First-principles data

SiO2 (P6222) | PET-OMat-S (machine-learned potential) | energy relative to the C2221 structure 11.56 meV/atom